{"compound": "uncovered W(100) substrate", "system": "one impact of a neutral 15 eV He atom, incident along the normal, on a line that passes 1.41 Å from W at the top and 1.74 Å from W at the top, slab at 0 K, at the moment of the greatest force on the projectile", "method": "r2SCAN+rVV10 on r2SCAN geometries", "remark": "not checked against measurements; one trajectory, not a mean", "potential energy referenced to the undisturbed surface and a distant projectile [eV]": 14.45}
{"compound": "uncovered Pt(111) substrate", "system": "one impact of a neutral 4 eV Xe atom, incident at 45° from the normal, on a line that passes 1.71 Å from Pt at the top and 0.47 Å from Pt at the top, slab at 0 K, at the moment of the greatest force on the projectile", "method": "PBEsol on r2SCAN geometries", "remark": "not checked against measurements; one trajectory, not a mean", "potential energy referenced to the undisturbed surface and a distant projectile [eV]": 1.02}